Computed values

1. non-crystalline In–Ga–Zn oxide with [In]:[Ga]:[Zn] = 1:3:6, O atom (bonded to 1 In and 2 Zn at 1.92 to 2.08 Å), defect-free, quenched sample 2: HSE06 on r²SCAN geometries (remark: such values missed their lab check; a learned potential made the glass) quadrupole coupling C_Q of ¹⁷O 5.51 MHz
2. amorphous In-Ga-Zn oxide (In:Ga:Zn = 1:1:2), O atom (bonded to 2 In and 1 Ga at 1.88 to 2.10 Å), defect-free, quenched sample 6: r²SCAN with semicore states (remark: such values missed their lab check; a learned potential made the glass) quadrupole coupling C_Q of ¹⁷O 5.09 MHz
3. a-Al<sub>2</sub>O<sub>3</sub> with an OH site density of 7.2 sites/nm², reaction O-H* + Mo(PhEt)2 → O-Mo(PhEt)(PhEt·H)* (Mo(PhEt)2 = bis(ethylbenzene)molybdenum) at a full inhibitor layer of (dimethylamino)trimethylsilane (bound by SiMe3(NMe2) + H* → SiC3H9* + C2H7N; 2.7 per nm²), 1.11 nm² cell, gas at 10 Pa: transition-state theory on rev-vdW-DF2//r²SCAN+rVV10 (remark: not checked against measurements; a spectator ligand has slipped on or left its metal; crowded by its periodic images; one patch of a glass that a learned potential made; the slab has a lower form; with estimated vibrations) Arrhenius activation energy of the reaction from the adsorbed state (250 °C) 4.19 eV, log10 of the rate constant of the reaction from the adsorbed state in s⁻¹ (250 °C) -28.1, log10 of the forward rate per site in s⁻¹, ignoring the reverse reaction (250 °C) -36.2
4. magnesium oxide, Na<sub>Mg</sub>-v<sub>Mg</sub> associate, in its lowest form at each charge: HSE06 (remark: the supercell may bias an open shell's anisotropy; not checked against measurements) lowest principal value of the elastic dipole (positive if it expands the crystal) (charge -1, Fermi level at the valence band top) 6.6 eV, middle principal value of the elastic dipole (positive if it expands the crystal) (charge -1, Fermi level at the valence band top) 9.2 eV, highest principal value of the elastic dipole (positive if it expands the crystal) (charge -1, Fermi level at the valence band top) 9.4 eV
5. non-crystalline In–Ga–Zn oxide with [In]:[Ga]:[Zn] = 5:1:3, Ga atom (neighbours O at 1.82, 1.83, 1.84 and 1.88 Å; nearest metal Ga at 3.09 Å), defect-free, quenched sample 1: r²SCAN ΔSCF (remark: not checked against measurements; a learned potential made the glass) core-level Ga 2p binding-energy shift (relative to its element's mean in the defect-free film) 0.34 eV
6. regular Al-O bond near the interface of Al2O3 on Al0.25Ga0.75N(0001), 1.6 Å into the amorphous Al2O3 from interface 1, the Ga face, (0001), of Al0.25Ga0.75N against Al2O3, total charge 0, reaction: Al-O + H2 → Al-H + H-O: r²SCAN+rVV10 (remark: one path at one site in one model; the end is hardly a minimum; not checked against measurements) energy of the final state relative to the neutral site alone and H2 in the gas 2.02 eV
7. an O vacancy with added F near the interface of amorphous Al2O3 on bixbyite In2O3(001), 2.4 Å into the bixbyite In2O3 from interface 1: r²SCAN (remark: one site in one model; not checked against measurements) passivation reaction energy (negative if exothermic) exchanging atoms with F2 molecules (Fermi level at mid-gap of bixbyite In2O3) -4.00 eV, passivation reaction energy (negative if exothermic) from HF, releasing 1/2 H2 (Fermi level at mid-gap of bixbyite In2O3) -1.19 eV
8. aluminum nitride, Ni<sub>i</sub> center, in the lowest form on its migration path: PBEsol (remark: not checked against measurements) isotropic principal value of the elastic dipole (positive if it expands the crystal) (charge 0) 13.4 eV
9. clean TiN(100), C atom (bonded to 3 H and C) of intact adsorbed MeCHO, coverage 0.86 per nm²: r²SCAN on r²SCAN+rVV10 geometries Bader charge of C (ground state) 0.01 e
10. Al3Sc in Pm-3m, free-standing 0.61 nm thick (100) film, 3 atomic layers, both faces Al-terminated, with 6 O atoms/nm² adsorbed in an ordered layer on the top face, 300 K, current along [010]: r²SCAN (remark: not checked against measurements) ballistic conductance per width 4.58 G₀/nm, ballistic conductance per cross-sectional area 0.579 ×10¹⁵ S/m², ratio to the bulk's ballistic conductance per area 0.997, ratio to the bulk's conductivity (at the same constant relaxation time) 0.751, ratio to the clean film's ballistic conductance (along the same crystal direction) 0.850
11. gas-phase reaction Zr(OMe)4(NMe3) → Zr(OMe)4 + NMe3: a collision-limit estimate on PBE0-D3(BJ) (remark: not checked against measurements) log10 of an upper bound on the high-pressure rate constant in s⁻¹ (200 °C) 10.1, log10 of an upper bound on the high-pressure rate constant in s⁻¹ (300 °C) 11.3, log10 of an upper bound on the high-pressure rate constant in s⁻¹ (400 °C) 12.1
12. bare W(110), pentakis(dimethylamido)tantalum adsorbed on a full inhibitor layer of aniline (bound by aniline → C6H6N* + ½ H2; 2.0 per nm²), 1.48 nm² cell: r²SCAN+rVV10 shortest distance from the molecule's H to an inhibitor's H 2.05 Å, height of the precursor's Ta above the undisturbed layer's top heavy atom 3.5 Å, net Bader charge of the adsorbed molecule -0.05 e
13. IrAl in #221, random distribution of iridium vacancies, 2.8 per 100 lattice sites, or 6% of the Ir sites, atoms at rest, averaged over directions: PBEsol + Kubo-Greenwood (remark: not checked against measurements; over 15% unsure, as the sampled cells differ; the extrapolation to zero broadening is over 20% unsure; spin-orbit coupling, which is left out, would probably raise it) residual resistivity 24.2 μΩ cm, residual resistivity per defect concentration 8.6 μΩ cm per % of sites
14. isolated slab with 3 metal-atom layers built from bulk ferroelectric Pca21 Hf<sub>0.5</sub>Zr<sub>0.5</sub>O<sub>2</sub> in the (001) orientation, polar axis c, Hf and Zr in alternate planes, with 2 H2O taken up on each face and 1 × (H⁺ taken off on the positive face and H⁺ added on the negative face) per 26 Å² cell: r²SCAN+rVV10 (remark: not checked against measurements) mean cation Bader charge in cation layer 1 (counted from the polarization's positive face) 2.68 e, mean cation Bader charge in cation layer 2 (counted from the polarization's positive face) 2.67 e, mean cation Bader charge in cation layer 3 (counted from the polarization's positive face) 2.68 e
15. nickel monoaluminide in #221, migration of a lattice Al atom into a neighboring V_Al site, 2.86 Å jump with fractional vector 1, 0, 0: r²SCAN (remark: not checked against measurements) energy barrier 1.55 eV
16. isolated system of one neutral nickel atom and one neutral tantalum atom, lowest electronic state found, relative to the separate atoms: scalar-relativistic Hartree-Fock (remark: not checked against measurements; lacks spin-orbit coupling, which matters here) interaction energy (1 Å apart) 136.4 eV, interaction energy (1.1 Å apart) 83.23 eV, interaction energy (1.2 Å apart) 51.71 eV, interaction energy (1.3 Å apart) 32.94 eV, interaction energy (1.4 Å apart) 21.71 eV, interaction energy (1.5 Å apart) 15.00 eV
17. gas-phase dissociative electron attachment e⁻ + Ta(NtBu)(NEt2)2 → Ta(NEt2)2⁻ + NtBu: r²SCAN-D4//ωB97X-D3(BJ) (remark: not checked against measurements; a ground state's spin is unsure) thermochemical threshold energy at 0 K 5.83 eV
18. polar Pca2₁ Hf<sub>0.5</sub>Zr<sub>0.5</sub>O<sub>2</sub> containing Be on 6.25% of cation sites together with compensating O-site vacancies on 3.12% of O sites, stress-free, one quasi-random Hf15Zr15Be2O62 cell: LDA mean static permittivity (at fixed strain) 23.4, static permittivity along the long axis a (at fixed strain) 19.6, static permittivity along b (at fixed strain) 24.0, static permittivity along the polar axis c (at fixed strain) 26.5
19. InGaZnO<sub>4</sub> with an amorphous structure, O atom (bonded to 4 Zn; 2.58 Å from the defect) at an O vacancy holding one H (charge +1; as H on metal; the missing O was bonded to 1 Ga and 2 Zn; nearest metals Zn at 1.9 Å, Zn at 2.1 Å, Ga at 2.1 Å, Zn at 2.8 Å and In at 3.3 Å): HSE06 on r²SCAN geometries (remark: such values missed their lab check; a learned potential made the glass; includes a lasting rearrangement of the glass) quadrupole coupling C_Q of ¹⁷O -1.96 MHz
20. non-crystalline In–Ga–Zn oxide with [In]:[Ga]:[Zn] = 2:2:1, O atom (bonded to 3 In and 1 Zn; 3.29 Å from the defect) at interstitial H (charge -1; as a hydroxyl; nearest metals Ga at 2.4 Å, In at 2.6 Å, In at 2.6 Å, In at 2.6 Å and In at 2.9 Å): r²SCAN (remark: such values missed their lab check; a learned potential made the glass; it may ionize in a larger cell; metals trap two of the electrons, and in HSE06 such forms are almost never as stable as charge +1) quadrupole coupling C_Q of ¹⁷O 2.46 MHz, field-gradient asymmetry η 0.89
21. HCl adsorbed on the clean Au(111) surface, coverage 0.86 per nm², intact: r²SCAN+rVV10 (remark: the real surface's reconstruction is left out) shortest nonbonded distance from adsorbate H to surface Au 2.53 Å, largest change in Cl-H bond length on adsorption 0.018 Å
22. gas-phase ion-pair formation e⁻ + Se(OMe) → Se⁻ + OCH3⁺ (rearranged) + e⁻: CCSD(T)//ωB97X-D3(BJ) (remark: not checked against measurements) thermochemical threshold energy at 0 K 7.56 eV
23. rutile (titanium dioxide), Y<sub>Ti</sub> center: HSE06 (remark: not checked against measurements) highest stable charge 1 e, lowest stable charge -1 e
24. MoO<sub>2</sub>Cl/Mo(110) adsorption system: rev-vdW-DF2 (remark: this method missed its lab check on binding energies; some starts fell apart, so it may be short-lived) harmonic free energy of adsorption at 10 Pa (200 °C) -4.03 eV, harmonic free energy of adsorption at 10 Pa (300 °C) -3.73 eV, harmonic free energy of adsorption at 10 Pa (400 °C) -3.44 eV